First-principles data

When monoclinic Bi4Te4SeS [P2/m] is calculated with vdW-DF3-opt1 (remark: doubtful: it includes the strain energy of another functional's geometry), the mixing enthalpy with respect to R-3m Bi2Te2Se and R-3m Bi2Te2S is 2.258 meV atom⁻¹.